Simulation summary

* Ge in Fd-3m, substitutional Pd on the Ge site at the 90° Shockley partial dislocation, Burgers vector 1/6⟨112⟩, line along ⟨110⟩, glide plane (111), core structure: glide set, with the double-period reconstruction, one defect per 16.1 Å of line: DFT (r2SCAN) nearest-neighbor distance of Pd in bulk, q = 0 2.40 Å, Löwdin atomic charge on Pd in the bulk (q = 0) 0.40 e, relaxation volume Ω_rel in the bulk for charge state 0 -1.5 Å³